formula; symmetry; case; method; remark; result
Ru(0001), with a quarter layer of O in hcp hollows (2×2); -; "surface Ru atom (bonded to H and 9 Ru, and to C of the adsorbate; 1.2 Å below the adsorbate-free surface's top heavy atom) beside intact adsorbed CH3, coverage 0.99 per nm²"; RPBE ΔSCF on r2SCAN+rVV10 geometries; -; "Ru 3d5/2 XPS peak position on a Fermi-referenced binding-energy scale calibrated with one measured line 279.65 eV; Ru 3d5/2 BE shift from the substrate signal -0.34 eV"
180°-twisted ZrSe2 bilayer with AbC AcB stacking; -; at 4 GPa vertical pressure, sites listed from the bottom up, capitals for anions; rev-vdW-DF2 with spin-orbit coupling; not checked against measurements; "VBM at Γ relative to the vacuum level above -5.501 eV; proportion of the valence-band-edge state localised in layer 1 from the bottom 68 %; proportion of the valence-band-edge state localised in layer 2 from the bottom 32 %; M-point conduction-band minimum (CBM) measured from the upper-surface vacuum level -5.301 eV; layer-resolved CBM weight (layer 1, numbered bottom to top) 12 %; layer-resolved CBM weight (layer 2, numbered bottom to top) 88 %"
β-Si3N4(0001) with NH2 and NH coverages of 6.0 and 6.0 nm⁻²; -; "band of the scissor of NH2 bonded to two Si (one mode per cell) at the reacting site after the step N-MoCl4* + NH3 → N-MoCl3(NH2)* + HCl (earlier: MoCl5 binds at N-H and loses Cl as HCl; one surface proton had also moved), slab model with a cell area of 1.5 nm²"; rev-vdW-DF2; "not checked against measurements; the product may have lower forms"; IR intensity per cell with the field normal to the surface 22 km/mol
Cu; Fm-3m, cubic; (111) CTB, in-plane biaxial strain of −2% (negative = compressive); LDA on r2SCAN geometries; not checked against measurements; fault energy per unit area 19.5 mJ/m²
hydroxylated α-Al2O3(0001) slab carrying 15.3 bridging OH groups per square nanometer of surface; -; "Si atom (in C8H11O2Si; bonded to 2 O and C, and to O of the surface) of the adsorbed product of the step O-H* + SiPh(OMe)3 → O-SiPh(OMe)2* + MeOH, surface concentration Γ = 0.73 nm⁻²"; r2SCAN ΔSCF on r2SCAN+rVV10 geometries; "not checked against measurements; the product may have lower forms"; "core-level Si 2p3/2 binding-energy shift (relative to Si bonded to 3 O and C in gaseous SiPh(OMe)3) -0.80 eV; initial-state part of the Si 2p3/2 shift (relative to Si bonded to 3 O and C in gaseous SiPh(OMe)3) 0.04 eV; final-state (screening) part of the Si 2p3/2 shift (relative to Si bonded to 3 O and C in gaseous SiPh(OMe)3) -0.84 eV"
near-surface diffusion of atomic H into the Mo(110) slab; -; H coverage 1.8 × 10¹⁴ cm⁻², on-surface → subsurface (to 2.15 Å depth), lowest-energy site for each, w/o tunneling; r2SCAN+rVV10 + harmonic transition-state theory on rescaled rev-vdW-DF2 geometries and vibrations; -; "log₁₀(k/s⁻¹) at 200 °C -3.8; log₁₀(k/s⁻¹) at 300 °C -0.8; log₁₀(k/s⁻¹) at 400 °C 1.3"
a-In-Zn-O (cation ratio In:Zn = 1:1); -; O atom (bonded to 1 In and 3 Zn at 1.92 to 2.11 Å), non-defective cell, melt-quench realization 3; HSE06 on r2SCAN geometries; "such values missed their lab check; a learned potential made the glass"; ¹⁷O QCC (C_Q) 1.81 MHz
gaseous Rh(NH2)(chd)⁻; -; doublet, anion of: amido(1,3-cyclohexadiene)rhodium; ωB97X-D3(BJ); -; "Rh–N interatomic distance 2.011 Å; distance from the Rh centre to the nearest ligand C atom 2.117 Å; largest Rh–C separation between centre and ligand 2.233 Å; N-Rh-chd angle 155 degrees"